DFT results

Q: What does r²SCAN + T-matrix and Boltzmann transport give for a sodium dopant on a hafnium site in baddeleyite-type HfO2 (defect charge -3, conc. 1E20 cm-3, w/o free-carrier scattering, directional avg.) (remark: this method missed its lab check on dopants that give free carriers; the defect's scattering is probably a little low; the host's anharmonic force constants fit less well than usual)?
A: The lattice thermal conductivity at 200 K is 14.9 W/(m K), the lattice thermal conductivity at 400 K is 8.05 W/(m K) and the lattice thermal conductivity at 600 K is 5.70 W/(m K).

Q: What does HSE06 (partly with r²SCAN force constants) + T-matrix and Boltzmann transport give for an iron dopant on a gallium site in beta-Ga2O3 (octahedral Ga site, charge +2, 3 unpaired electrons, no free-carrier scattering, 1e20 defects/cm³, averaged over directions) (remark: the same calculation in r2SCAN missed its lab check on dopants that give free carriers; the defect's scattering is probably a little low; leaves out scattering by the defect's spin or reorientation; the change in the bonds probably reaches beyond the atoms calculated)?
A: The lattice thermal conductivity at 200 K is 22.6 W/(m K), the lattice thermal conductivity at 400 K is 10.7 W/(m K) and the lattice thermal conductivity at 600 K is 7.15 W/(m K).

Q: What does HSE06 (partly with r²SCAN force constants) + T-matrix and Boltzmann transport give for a ruthenium dopant on a silicon site in 4H-SiC (4H polytype, hexagonal Si site, neutral charge state, defect concentration 1 × 10²⁰ cm⁻³, orientationally averaged) (remark: the same calculation in r2SCAN missed its lab check; from a small supercell, whose images affect the defect strongly)?
A: The lattice thermal conductivity at 200 K is 282 W/(m K), the lattice thermal conductivity at 400 K is 139 W/(m K) and the lattice thermal conductivity at 600 K is 96.4 W/(m K).

Q: What does r²SCAN + T-matrix and Boltzmann transport give for Ba on Al's site in α-Al2O3 [R-3c] (charge -1, Ba relaxed off the site, no free-carrier scattering, 1e20 defects/cm³, averaged over directions) (remark: this method missed its lab check on dopants that give free carriers; the defect's scattering is probably a little low)?
A: The lattice thermal conductivity at 200 K is 40.0 W/(m K), the lattice thermal conductivity at 400 K is 19.7 W/(m K) and the lattice thermal conductivity at 600 K is 13.9 W/(m K).

Q: What does r²SCAN + T-matrix and Boltzmann transport give for selenium on a lattice site in Ge (charge state +1, 1 unpaired electron, free-carrier scattering neglected, defect concentration 1 × 10²⁰ cm⁻³) (remark: this method missed its lab check on dopants that give free carriers; leaves out scattering by the defect's spin or reorientation; sensitive to a small gap between the defect's levels)?
A: The lattice thermal conductivity at 200 K is 50.4 W/(m K), the lattice thermal conductivity at 400 K is 29.1 W/(m K) and the lattice thermal conductivity at 600 K is 20.6 W/(m K).

Q: What does PBEsol (partly with r²SCAN force constants) + T-matrix and Boltzmann transport give for a zirconium dopant on a gallium site in ZnInGaO4 [#160] (modeled as ordered, 1 x 10^20 defects per cm^3 of charge +1, ignoring phonon scattering by free carriers, mean over all directions) (remark: the same calculation in r2SCAN missed its lab check on dopants that give free carriers; the defect's scattering is probably a little low; the real, disordered material conducts heat much less well)?
A: The lattice thermal conductivity at 200 K is 37.5 W/(m K), the lattice thermal conductivity at 400 K is 15.6 W/(m K) and the lattice thermal conductivity at 600 K is 9.75 W/(m K).

Q: What does HSE06 (partly with r²SCAN force constants) + T-matrix and Boltzmann transport give for a germanium dopant on a beryllium site in wurtzite BeO [#186] (defect charge +2, conc. 1E20 cm-3, w/o free-carrier scattering, directional avg.) (remark: the same calculation in r2SCAN missed its lab check on dopants that give free carriers; the defect's scattering is probably a little low)?
A: The lattice thermal conductivity at 200 K is 203 W/(m K), the lattice thermal conductivity at 400 K is 132 W/(m K) and the lattice thermal conductivity at 600 K is 96.9 W/(m K).

Task: estimate the r²SCAN + T-matrix and Boltzmann transport result for an arsenic dopant on a boron site in zinc blende BP (neutral defects at 1e20 cm⁻³) (remark: this method missed its lab check; rough, as its electronic state depends on the k-points).
Answer: lattice thermal conductivity at 200 K 197 W/(m K), lattice thermal conductivity at 400 K 107 W/(m K) and lattice thermal conductivity at 600 K 80.0 W/(m K)

Q: What does HSE06 (partly with r²SCAN force constants) + T-matrix and Boltzmann transport give for a nickel dopant on an indium site in bixbyite In2O3 [#206] (In(S6) site, q = +1, without phonon-carrier scattering, n_def = 1e20 cm⁻³) (remark: the same calculation in r2SCAN missed its lab check on dopants that give free carriers; the defect's scattering is probably a little low; the change in the bonds probably reaches beyond the atoms calculated)?
A: The lattice thermal conductivity at 200 K is 19.6 W/(m K), the lattice thermal conductivity at 400 K is 8.81 W/(m K) and the lattice thermal conductivity at 600 K is 5.99 W/(m K).

Q: What does r²SCAN + T-matrix and Boltzmann transport give for copper in an interstitial position in c-BN (charge -1, defect conc. 1E20 cm-3, w/o free-carrier scattering) (remark: this method missed its lab check on dopants that give free carriers; the defect's scattering is probably a little low)?
A: The lattice thermal conductivity at 200 K is 382 W/(m K), the lattice thermal conductivity at 400 K is 220 W/(m K) and the lattice thermal conductivity at 600 K is 195 W/(m K).

Task: estimate the r²SCAN + T-matrix and Boltzmann transport result for a cadmium dopant on an indium site in InP (charge -1, defect conc. 1E20 cm-3, w/o free-carrier scattering) (remark: this method missed its lab check on dopants that give free carriers; the defect's scattering is probably a little low).
Answer: lattice thermal conductivity at 200 K 67.0 W/(m K), lattice thermal conductivity at 400 K 32.6 W/(m K) and lattice thermal conductivity at 600 K 20.1 W/(m K)

Task: estimate the PBEsol (partly with r²SCAN force constants) + T-matrix and Boltzmann transport result for a phosphorus dopant on a silicon site in beta-Si3N4 (defect charge +1, conc. 1E20 cm-3, w/o free-carrier scattering, directional avg.) (remark: the same calculation in r2SCAN missed its lab check on dopants that give free carriers; the defect's scattering is probably a little low; this method makes the pure crystal's conductivity far too high).
Answer: lattice thermal conductivity at 200 K 260 W/(m K), lattice thermal conductivity at 400 K 103 W/(m K) and lattice thermal conductivity at 600 K 62.8 W/(m K)

Task: estimate the PBEsol (partly with r²SCAN force constants) + T-matrix and Boltzmann transport result for a tungsten dopant on a gallium site in GaN (defect charge +3, conc. 1E20 cm-3, w/o free-carrier scattering, directional avg.) (remark: the same calculation in r2SCAN missed its lab check on dopants that give free carriers; the defect's scattering is probably a little low; from a small supercell, whose images affect the defect strongly).
Answer: lattice thermal conductivity at 200 K 121 W/(m K), lattice thermal conductivity at 400 K 66.4 W/(m K) and lattice thermal conductivity at 600 K 48.4 W/(m K)

Q: What does r²SCAN + T-matrix and Boltzmann transport give for a selenium dopant on an oxygen site in ZnO (defect charge q = 0, n_def = 1 × 10^20 cm^-3, orientation-averaged) (remark: this method missed its lab check)?
A: The lattice thermal conductivity at 200 K is 46.5 W/(m K), the lattice thermal conductivity at 400 K is 23.8 W/(m K) and the lattice thermal conductivity at 600 K is 15.7 W/(m K).

Q: What does HSE06 (partly with r²SCAN force constants) + T-matrix and Boltzmann transport give for iron in an interstitial position in rutile SnO2 (charge state +3, 5 unpaired electrons, free-carrier scattering neglected, defect concentration 1 × 10²⁰ cm⁻³, directionally averaged) (remark: the same calculation in r2SCAN missed its lab check on dopants that give free carriers; the defect's scattering is probably a little low; leaves out scattering by the defect's spin or reorientation)?
A: The lattice thermal conductivity at 200 K is 37.1 W/(m K), the lattice thermal conductivity at 400 K is 21.2 W/(m K) and the lattice thermal conductivity at 600 K is 15.1 W/(m K).

Q: What does r²SCAN + T-matrix and Boltzmann transport give for an iron dopant on a germanium site in zinc blende Ge0.5Si0.5 (ordered model, q = -1, S = 1/2, without phonon-carrier scattering, n_def = 1×10²⁰ cm⁻³) (remark: this method missed its lab check on dopants that give free carriers; leaves out scattering by the defect's spin or reorientation; rough, as its electronic state depends on the k-points; the real, disordered material conducts heat much less well)?
A: The lattice thermal conductivity at 200 K is 35.3 W/(m K), the lattice thermal conductivity at 400 K is 25.9 W/(m K) and the lattice thermal conductivity at 600 K is 21.0 W/(m K).

Q: What does r²SCAN + T-matrix and Boltzmann transport give for lithium in an interstitial position in AlN (defect charge +1, conc. 1E20 cm-3, w/o free-carrier scattering, directional avg.) (remark: this method missed its lab check on dopants that give free carriers; the defect's scattering is probably a little low)?
A: The lattice thermal conductivity at 200 K is 439 W/(m K), the lattice thermal conductivity at 400 K is 170 W/(m K) and the lattice thermal conductivity at 600 K is 109 W/(m K).

Q: What does PBEsol (partly with r²SCAN force constants) + T-matrix and Boltzmann transport give for a molybdenum dopant on a boron site in zinc blende BAs (defect charge +1, spin moment 2 μ_B, concentration 1·10²⁰ cm⁻³, neglecting scattering by free electrons and holes) (remark: the same calculation in r2SCAN missed its lab check on dopants that give free carriers; leaves out scattering by the defect's spin or reorientation; from a small supercell, whose images affect the defect strongly)?
A: The lattice thermal conductivity at 200 K is 141 W/(m K), the lattice thermal conductivity at 400 K is 96.9 W/(m K) and the lattice thermal conductivity at 600 K is 78.8 W/(m K).

Q: What does HSE06 (partly with r²SCAN force constants) + T-matrix and Boltzmann transport give for Sn on P's site in zinc-blende GaP [F-43m] (charge -1, no free-carrier scattering, 1e20 defects/cm³) (remark: the same calculation in r2SCAN missed its lab check on dopants that give free carriers; the defect's scattering is probably a little low)?
A: The lattice thermal conductivity at 200 K is 59.3 W/(m K), the lattice thermal conductivity at 400 K is 32.2 W/(m K) and the lattice thermal conductivity at 600 K is 22.8 W/(m K).

Task: estimate the PBEsol (partly with r²SCAN force constants) + T-matrix and Boltzmann transport result for an erbium dopant on a gallium site in GaAs (neutral defects at 1e20 cm⁻³) (remark: the same calculation in r2SCAN missed its lab check; from a small supercell, whose images affect the defect strongly).
Answer: lattice thermal conductivity at 200 K 23.1 W/(m K), lattice thermal conductivity at 400 K 13.3 W/(m K) and lattice thermal conductivity at 600 K 9.44 W/(m K)

Q: What does PBEsol (partly with r²SCAN force constants) + T-matrix and Boltzmann transport give for an antimony dopant on an arsenic site in AlAs (neutral defects at 1e20 cm⁻³) (remark: the same calculation in r2SCAN missed its lab check)?
A: The lattice thermal conductivity at 200 K is 61.2 W/(m K), the lattice thermal conductivity at 400 K is 32.3 W/(m K) and the lattice thermal conductivity at 600 K is 21.5 W/(m K).

Q: What does PBEsol (partly with r²SCAN force constants) + T-matrix and Boltzmann transport give for an arsenic dopant on an oxygen site in MgO (neutral charge state, 1 unpaired electron, defect concentration 1 × 10²⁰ cm⁻³) (remark: the same calculation in r2SCAN missed its lab check; leaves out scattering by the defect's spin or reorientation; sensitive to a small gap between the defect's levels)?
A: The lattice thermal conductivity at 200 K is 43.2 W/(m K), the lattice thermal conductivity at 400 K is 25.9 W/(m K) and the lattice thermal conductivity at 600 K is 18.1 W/(m K).

Task: estimate the r²SCAN + T-matrix and Boltzmann transport result for Zn on Si's site in diamond cubic Si [Fd-3m] (neutral, 2 unpaired electrons, 1e20 defects/cm³) (remark: this method missed its lab check; leaves out scattering by the defect's spin or reorientation; rough, as its electronic state depends on the k-points; sensitive to a small gap between the defect's levels).
Answer: lattice thermal conductivity at 200 K 101 W/(m K), lattice thermal conductivity at 400 K 55.7 W/(m K) and lattice thermal conductivity at 600 K 39.9 W/(m K)

Task: estimate the HSE06 (partly with r²SCAN force constants) + T-matrix and Boltzmann transport result for Zr on Al's site in zinc-blende AlP [F-43m] (charge +1, no free-carrier scattering, 1e20 defects/cm³) (remark: the same calculation in r2SCAN missed its lab check on dopants that give free carriers; the defect's scattering is probably a little low; from a small supercell, whose images affect the defect strongly).
Answer: lattice thermal conductivity at 200 K 59.5 W/(m K), lattice thermal conductivity at 400 K 34.7 W/(m K) and lattice thermal conductivity at 600 K 25.0 W/(m K)

Q: What does r²SCAN + T-matrix and Boltzmann transport give for a tin dopant on a zinc site in ZnSe (charge +2, defect conc. 1E20 cm-3, w/o free-carrier scattering) (remark: this method missed its lab check on dopants that give free carriers; the defect's scattering is probably a little low; the change in the bonds probably reaches beyond the atoms calculated)?
A: The lattice thermal conductivity at 200 K is 21.2 W/(m K), the lattice thermal conductivity at 400 K is 10.9 W/(m K) and the lattice thermal conductivity at 600 K is 7.08 W/(m K).

Task: estimate the PBEsol (partly with r²SCAN force constants) + T-matrix and Boltzmann transport result for a vacancy on O's site in monoclinic ZrO2 [P21/c] (threefold O site, charge +2, no free-carrier scattering, 1e20 defects/cm³, averaged over directions) (remark: the same calculation in r2SCAN missed its lab check on dopants that give free carriers; the defect's scattering is probably a little low; the host's anharmonic force constants fit less well than usual; a lower structure may have been missed; this charge state may not be the stable one).
Answer: lattice thermal conductivity at 200 K 13.4 W/(m K), lattice thermal conductivity at 400 K 7.03 W/(m K) and lattice thermal conductivity at 600 K 5.01 W/(m K)

Q: What does r²SCAN + T-matrix and Boltzmann transport give for Cd on Zn's site in ZnTe [F-43m] (neutral, 1e20 defects/cm³) (remark: this method missed its lab check; a lower structure may have been missed; this charge state may not be the stable one)?
A: The lattice thermal conductivity at 200 K is 21.6 W/(m K), the lattice thermal conductivity at 400 K is 10.8 W/(m K) and the lattice thermal conductivity at 600 K is 6.87 W/(m K).